MACE-MPA-0 (machine-learned potential) predicts that MoZr₂N₃ (P2₁/m) has an incompressibility of 261 GPa.
PBEsol gives Au₄Al₃ (I4/mmm) an incompressibility of 137 GPa.